DD-r²SCAN predicts that a chlorine–antimony defect pair (Cl(i)–Sb(Si)) in diamond cubic silicon (Fd-3m, No. 227) (net spin 1 μB at charge +1 and 0 μB at charge 0, in a metastable form at charge +1) (remark: it has rearranged away from the named sites; one charge is never the lowest (negative U); the pair isn't bound at some charges; other motions may carry the capture; such barriers missed their lab check, and real ones can be far lower) has a Marcus capture barrier (hole capture at charge 0) of 0.13 eV.